Simulation summary

With r²SCAN, we obtain for the iron indium nitride Fe7InN2 [Fm-3m, No. 225] a total magnetic moment per atom of 1.8 μ_B/atom. With r²SCAN, we obtain for Cu2CdGeTe2Se2 [C2] a total magnetic moment per atom of 0.0 μ_B/atom. Calculations on the rubidium gallium antimonide Rb3GaSb2 [Ibam, No. 72] with r2SCAN+rVV10 yield a total magnetic moment per atom of 0.0 μ_B/atom. With r²SCAN, we obtain for the neodymium iron cobalt silicide Nd2FeCo17Si8 [Fmmm, No. 69] (remark: 4f moments left out) a total magnetic moment per atom of 0.8 μ_B/atom. Calculations on the Ca-Pd-Al compound Ca2Pd3Al [R-3m, No. 166] with r²SCAN yield a total magnetic moment per atom of 0.0 μ_B/atom. Calculations on the barium gold gallium germanide BaAuGa2Ge [I4mm, No. 107] with r²SCAN yield a total magnetic moment per atom of 0.0 μ_B/atom. Calculations on ErBiO3 [R3c] with r2SCAN+rVV10 (remark: 4f moments left out) yield a total magnetic moment per atom of 0.0 μ_B/atom. Calculations on Cs3As2Br9 [P-3m1] with r2SCANh yield a total magnetic moment per atom of 0.0 μ_B/atom. With r²SCAN, we obtain for the lithium tungsten oxide LiW2O6 [Immm, No. 71] a total magnetic moment per atom of 0.0 μ_B/atom. Calculations on Tl2O3 (thallium(III) oxide) [Ia-3, No. 206] with r2SCAN+rVV10 yield a total magnetic moment per atom of 0.0 μ_B/atom. With r²SCAN, we obtain for the yttrium iridium oxide Y6Ir2O [C2/m, No. 12] a total magnetic moment per atom of 0.0 μ_B/atom. With GGA-PBEsol, we obtain for ScO (scandium monoxide) [Pmmn, No. 59] a total magnetic moment per atom of 0.0 μ_B/atom.